compound, space group, system, method, remark, ²⁷Al isotropic hyperfine coupling constant [MHz], ²⁷Al dipolar hyperfine coupling b (A_∥ = a_iso + 2b) [MHz]
wurtzite AlN, P63mc, "Ga on Al's site next to a vacancy of N, charge +2, spin 1/2, about Cs symmetry, nucleus: Al with 4 N at 1.88 to 1.89 Å, 3.13 Å from the atom with the most spin", r2SCAN on HSE06 geometries, the isotropic part lacks core polarization, 11.6, 0.34